We ran DFT (r2SCAN) on an O atom (bonded to 1 In and 3 Zn; 3.49 Å from the defect) at an O vacancy holding one H (charge +1; as H on metal; the missing O was bonded to 1 In and 4 Zn; nearest metals Zn at 1.8 Å, Zn at 2.2 Å, In at 2.2 Å, Zn at 2.6 Å and Zn at 2.7 Å) in amorphous In-Zn mixed oxide with a molar In-to-Zn ratio of 1:5 (remark: not checked against measurements; a learned potential made the glass; without the cell's charged background, about 0.2 eV higher per unit of positive charge; with the core hole its sign may differ) and found that its initial-state O 1s binding-energy shift (relative to its element's mean in the defect-free film) is 0.03 eV and its initial-state O 1s binding-energy shift (relative to the same atom without the defect) is 0.04 eV.
We ran PBEsol + SOC + Landauer transport on the Σ79 (11 1 6)[11-2] symmetric tilt grain boundary in bcc Ta (remark: the same calculation in r2SCAN missed its lab check) and found that its specific resistance is 0.779 fΩ m², its mean electron reflection probability is 58.1 % and its Landauer conductance per area is 0.7448 ×10¹⁵ S/m².